Computed values

r2SCAN+rVV10 run on Nb(110) on NaTaO3(001) (orthorhombic perovskite structure) (remark: this method failed a lab check: a work of adhesion's change between two substrates) finished: work of separation = 1.91 J/m2, metal–substrate work of adhesion Wa (not exceeding 2σ_metal) = 1.91 J/m2, equilibrium contact angle = 103 °
r2SCAN+rVV10 run on cubic strontium fluoride (111)/cubic indium phosphide (111)B, coincidence cell 2 finished: work of separation = 0.314 J/m2, minimum distance across the interface d_min = 3.26 angstrom, interface dipole (ID) = -0.270 eV
r2SCAN+rVV10 run on monoclinic zinc pyrovanadate (021)/rhombohedral lanthanum aluminate (112̄0) finished: work of separation = 1.69 J/m2, minimum distance across the interface d_min = 1.85 angstrom, interface dipole (ID) = 1.71 eV
r2SCAN+rVV10 with HSE06 band edges run on iridium(001) deposited on Zr-terminated strontium zirconate (010) finished: n-type barrier height = 2.75 eV